Task: estimate the r²SCAN with HSE06 band edges result for a Cl dopant on an O site in SrGa2O4 (P21) (Wyckoff position 2a at (0.34, 0.49, 0.35), chemical potentials most favourable to the defect).
Answer: defect formation energy ΔH_D,q (q = +1, E_F = E_V) -1.64 eV and defect formation energy ΔH_D,q (q = -1, E_F = E_V) 6.38 eV

Q: What does r²SCAN+rVV10 with HSE06 band edges give for a Ni dopant on a Mo site in ε-MoO3 (in equilibrium with the host's decomposition products)?
A: The defect formation energy ΔH_D,q (q = +1, E_F = E_V) is 2.55 eV, the defect formation energy ΔH_D,q (q = 0, E_F = E_V) is 3.72 eV, the defect formation energy ΔH_D,q (q = -1, E_F = E_V) is 6.01 eV, the defect formation energy ΔH_D,q (q = -2, E_F = E_V) is 8.68 eV, the defect formation energy ΔH_D,q (q = -3, E_F = E_V) is 11.80 eV and the defect formation energy ΔH_D,q (q = -4, E_F = E_V) is 15.94 eV.

Q: What does r²SCAN with HSE06 band edges give for a F dopant on a S site in Cu2Al2SeS3 (C2) (Wyckoff 4c, x = 0.25, y = 0.27, z = 0.74, in the chemical potential limit that most favors the defect)?
A: The defect formation energy ΔH_D,q (q = +1, E_F = E_V) is 0.63 eV, the defect formation energy ΔH_D,q (q = 0, E_F = E_V) is 2.96 eV and the defect formation energy ΔH_D,q (q = -1, E_F = E_V) is 4.78 eV.

Task: estimate the r²SCAN with HSE06 band edges result for a vacant Ga site in BaGa(BO3)F2 (P63/m) (under the most favorable growth conditions for the defect).
Answer: defect formation energy ΔH_D,q (q = +3, E_F = E_V) 4.18 eV, defect formation energy ΔH_D,q (q = +2, E_F = E_V) 4.19 eV, defect formation energy ΔH_D,q (q = +1, E_F = E_V) 5.15 eV, defect formation energy ΔH_D,q (q = 0, E_F = E_V) 6.12 eV, defect formation energy ΔH_D,q (q = -1, E_F = E_V) 8.22 eV and defect formation energy ΔH_D,q (q = -2, E_F = E_V) 10.74 eV